* Pb3Zn2STe4 in Cm: r2SCAN+SOC electron effective mass m* 0.35 m_0
* Mo₃S₃Se₂Te in No. 8, -0.75% isotropic strain within the (001) plane: r2SCAN+D3(BJ) (remark: without LO-TO splitting) maximum zone-center phonon frequency (no LO-TO splitting) 431 1/cm
* MgLiNaTe₂ in No. 156: PET-OMat-S (machine-learned potential) cell volume per atom 28.7 Å3/atom
* CsK3AuCl3 in Pm-3m: r2SCAN enthalpy of formation -1.70 eV/atom
* BiNa₃Se₄ in No. 121: TASK direction-averaged hole mass mh (harmonic mean) 1.944 m_0
* CoInCu₂Se₄ in No. 121: HSE12 computed band gap 0.00 eV
* Sn₆Ga₂Mn in No. 189: r2SCAN (remark: not the ground state; doubtful) degree of spin polarisation around EF -25.97 %
* GaAl5Sb6 in P3m1: PET-OMat-S+D3(BJ) (machine-learned potential) mean κ_lat (T = 300 K) 27.48 W/(m·K), basal-plane (⊥ c) lattice thermal conductivity at room temperature 28.90 W/(m·K), c-axis phonon thermal conductivity κph at room temperature 24.65 W/(m·K), average lattice thermal conductivity of the isotopically pure crystal at room temperature 27.96 W/(m·K)
* orthorhombic PbCsBr₃, uniaxially strained by +0.8% along [001]: r2SCAN+rVV10+SOC computed band gap 2.75 eV
* NiAs-type MgSe in P63/mmc, +1.5% biaxial strain in the (0001) plane, other dimensions held: r2SCAN+D3(BJ) computed band gap 3.16 eV [lab value: unstrained MgSe (zinc blende, F-43m): band gap 4.05 eV (300 K)]
* Hf2B3C in Imm2: r2SCAN+SOC density of states within about 0.2 eV of the Fermi energy 0.274 states/eV per atom
* CsKPdCl4 in Pmmm, +3% biaxial strain in the (001) plane: B3PW91 computed minimum direct band gap 3.574 eV